## SnTeO5 (space group C222_1)
r2SCAN results
density: 6.73 g/cm^3
E_compound − E_competing phases: 49 meV/atom
cohesive energy per atom: 4.10 eV/atom

## rubidium thulium oxide RbTmO2 (space group R-3m)
r2SCAN results
density: 7.26 g/cm^3
E_compound − E_competing phases: -102 meV/atom